BEEF-vdW gives AuMg2Pd3Zn10 (Cm) (remark: doubtful: it includes the strain energy of another functional's geometry) a mixing energy relative to MgPd2Zn5 and MgAu2Zn5 in the Immm structure of 1.339 meV/atom.